Calculated properties

[r²SCAN+rVV10] pristine Rh(111), surface Rh atom (bonded to 9 Rh, and to O of the adsorbate; 0.1 Å above the adsorbate-free surface's top heavy atom) beside intact adsorbed EtOH, coverage 1.01 per nm²: shortest Rh–Rh bond length = 2.69 Å, length of the longest rhodium–rhodium bond = 2.71 Å, length of the Rh-O bond to the adsorbed species = 2.23 Å